DFT results

## In5Ga3PAs7 in Pmm2, Zn_Ga (next to 3 As and 1 P), 1 in 6
PBEsol results
substitution energy: 0.60 eV

## Sc2InC in R-3m, Sn_In, 1 in 7
LDA results
remark: doubtful: it includes the strain energy of another functional's geometry
substitution energy: -0.57 eV

## Ca2Ni4PAs3 in P-4m2, S_P, 1 in 4
PET-OMat-S (machine-learned potential) results
substitution energy: 0.21 eV

## SrNbNO2 in Ima2, As_N, 1 in 6
PET-OMat-S (machine-learned potential) results
substitution energy: 2.98 eV

## TiMnGa4 in P4/mmm, titanium-site vanadium, 1 in 4
SevenNet-l3i5 (machine-learned potential) results
substitution energy: 0.25 eV

## Mg7In in Fm-3m, Sn_In, 1 in 8
r2SCAN results
remark: doubtful
substitution energy: 0.00 eV

## Ir7Co in Fm-3m, Pd substituting for Co, 1 in 4
r2SCAN results
substitution energy: 0.69 eV

## NaBS2 in R-3c, Se_S (2-fold site), 1 in 24
PBEsol results
substitution energy: 0.71 eV